[optB88-vdW//rev-vdW-DF2] CH3OH on the mixed nitrogen/titanium-terminated TiN (100) surface (remark: the same calculation in rev-vdW-DF2 missed its lab check on binding energies): G_ads (harmonic), 10 Pa, 200 °C = 0.42 eV, G_ads (harmonic), 10 Pa, 300 °C = 0.65 eV, G_ads (harmonic), 10 Pa, 400 °C = 0.89 eV
[HSE06 ΔSCF on r2SCAN geometries] InGaZnO4 in a low-density amorphous state at 5.24 g/cm³, Ga atom (with a share of the trapped electrons; neighbours O at 1.90, 1.90 and 1.93 Å; nearest metal Ga at 2.44 Å; 1.62 Å from the defect) at an O vacancy (charge 0; the missing O was bonded to 2 Ga and 1 Zn; nearest metals Ga at 1.5 Å, Ga at 1.6 Å, Zn at 1.9 Å, Zn at 3.1 Å and Ga at 3.7 Å) (remark: not checked against measurements; a learned potential made the glass): Ga 2p XPS binding energy shift vs. the mean over Ga atoms in the defect-free film = 0.11 eV
[rev-vdW-DF2] Si-terminated HfSi(210) (unit cell with b < c < a) with an adsorbed layer of CO, periodic surface cell of 1.07 square nanometres (remark: a forced packing, past saturation): Φ at 15.0 adsorbates per nm² = 6.36 eV, mean Bader charge per adsorbate at 15.0 per nm² = -0.38 e
[r2SCAN+rVV10] CH3-terminated Si(111) (one CH3 per top-layer Si), etch step (*Si)3Si(CH3) + HF(g) → (*Si)3SiF + CH4(g) (HF replacing CH3), lateral cell size: 1.15 nm²: Si-F distance at the transition state (a bond that the reaction forms) = 2.35 Å, C-H distance at the transition state (a bond that the reaction forms) = 1.22 Å, scissile F–H bond length in the transition structure = 1.34 Å, scissile Si–C bond length in the transition structure = 2.29 Å, lower bound for the imaginary wavenumber at the transition state = 537 cm^-1
[RPBE-D3//r2SCAN+rVV10] AlMe2Cl adsorbed on β-Si3N4(0001) with 6.0 NH2 and 6.0 NH per nm², coverage 0.67 per nm², intact (remark: not checked against measurements): adsorption energy relative to half a free dimethylaluminum chloride molecule, [AlMe2Cl]2 = -1.08 eV
[ωB97M-V//ωB97X-D3(BJ)] gaseous Co(OAc), name: (acetato)cobalt: Co 4s AO contribution to the excess-electron MO (rearranged anion) = 76 %, O 2p AO contribution to the excess-electron MO (rearranged anion) = 6 %, residual weight of the rearranged anion's excess-electron orbital after projection onto the occupied free-atom shells = 14 %, ⟨r²⟩^(1/2) of the extra electron's orbital in the rearranged anion = 2.0 Å
[optB88-vdW//rev-vdW-DF2] bond scission in Mo(HF)NF* to give MoNF* and HF* on a β-Mo2N(001) slab terminated by Mo and N atoms (remark: the same calculation in rev-vdW-DF2 missed its lab check; no saddle, as the path falls straight to the products): top of the proposed energy profile, referenced to the adsorbed reactant = 0.01 eV
[ωB97M-V//r2SCAN+rVV10] amorphous HfO2 with 6.7 OH per 100 Å² of surface, reaction O-H* + Mo(C6H6)2 → O-Mo(C6H6)(C6H6·H)*, 1.19 nm² periodic slab model (remark: r2SCAN+rVV10 missed its lab check on barriers; a lower path may exist; one patch of a glass that a learned potential made): activation energy Ea referenced to the adsorbed state = 2.13 eV
[r²SCAN] interstitial hydrogen in amorphous indium gallium zinc oxide (In:Ga:Zn = 1:4:1), q = +1, O–H group with O–Zn = 2.01 Å, O–In = 2.27, 2.62 Å, H···O = 2.46 Å to the next O (remark: a learned potential made the glass; this method's wavenumbers just missed their lab check): O-H stretching mode frequency (harmonic) = 3693 cm^-1, length of the O–H bond = 0.970 Å, QB(H) = 0.57 e
[r²SCAN] interstitial N2 molecule in amorphous In-Ga-Zn oxide (In:Ga:Zn = 5:1:3), εF at the CBM, chemical potential taken from N2 gas (remark: a learned potential made the glass; not checked against measurements; without dispersion): standard deviation of the defect formation energy over void-adjacent sites (q = 0) = 0.52 eV
[RPBE//rev-vdW-DF2] adsorbed RhCl(PF3)2 on Rh(111) (remark: the same calculation in rev-vdW-DF2 missed its lab check on binding energies): G_ads (harmonic), 10 Pa, 200 °C = -0.04 eV, G_ads (harmonic), 10 Pa, 300 °C = 0.25 eV, G_ads (harmonic), 10 Pa, 400 °C = 0.54 eV
[RPBE on rescaled r2SCAN geometries] ruthenium aluminide (Pm-3m), unsupported 1.12-nm-thick nanosheet with (111) faces, made, thickness 13 atomic layers, two Al-terminated surfaces, plus an ordered top-side H adlayer, areal density 6.5 at./nm², T = 300 K, I ∥ [10-1] (remark: not checked against measurements): Sharvin conductance per unit width with EF shifted by -0.2 eV = 12.8 G₀/nm, Sharvin conductance per unit width with EF shifted by -0.1 eV = 12.2 G₀/nm, Sharvin conductance per unit width with EF shifted by +0.1 eV = 9.92 G₀/nm, Sharvin conductance per unit width with EF shifted by +0.2 eV = 9.09 G₀/nm
[CCSD(T)//PBE0-D3(BJ)] gas-phase reaction PtF5 → PtF4 + F (remark: not checked against measurements; the program warned about an electronic state; spin-orbit coupling is treated only roughly): ΔH_298K of reaction = 152.2 kJ/mol
[DD-PBE0 on r2SCAN geometries] interstitial Mo in amorphous Ga2O3, for q = 0, averaged over cells with only the lowest-energy site of each counted (remark: not checked against measurements; a learned potential made the glass; charge or spin leaves the guest in some cells; an electronic state is unsure; this method may prefer other sites): solution energy (atomic Mo reference) = -3.41 eV
[RPBE//rev-vdW-DF2] cyclo[CCH2CH2CHCHCH2CH2CH]* → cyclo[CCH2CHCHCHCH2CH2CH]* + H* on Si-terminated IrSi(011) (b < a < c): forward activation barrier from the adsorbed reactant = 0.04 eV
[rev-vdW-DF2] loss of one Br atom from adsorbed Al(C2H5)3Br to the surface, forming Al(C2H5)3* and Br*, on Al-terminated Al3Ti(110) (remark: a reactant or product has no intact minimum): Al-Br separation at the saddle point for the dissociating bond = 3.27 Å, magnitude of the imaginary vibrational wavenumber at the saddle point, slab kept rigid = 43 cm^-1, net adsorbate charge at the transition state from Bader analysis = -0.86 e, ZPE difference between transition state and initial state = 0.00 eV